First-principles data

S on O's site next to interstitial O in alpha-quartz SiO2 in P3221 (charge -1, spin 1/2, about C1 symmetry, nucleus: S with 1 Si at 2.09 Å and 1 O at 2.40 Å, part of the defect and with the most spin) was studied in PBEsol on HSE06 geometries (remark: this charge is never the stable one), where its ³³S quadrupolar coupling constant CQ equals -34.4 MHz and its net spin within the atom's Voronoi cell equals 0.692 electrons.
Within r2SCAN on HSE06 geometries, a barium substitutional on hafnium next to a sulfur substitutional on oxygen (Ba_Hf–S_O) in baddeleyite-type HfO2 (charge +1, spin 1/2, on the O site with 3 Hf at a mean 2.08 Å, about C1 symmetry, nucleus: S with 2 O at 1.66 to 2.02 Å, 3 Hf at 2.48 to 3.21 Å and 1 Ba at 2.84 Å, part of the defect and with the most spin) (remark: this charge is never the stable one; the sign means little, as η is near 1) is found to have a ³³S quadrupolar coupling constant CQ of -46.9 MHz.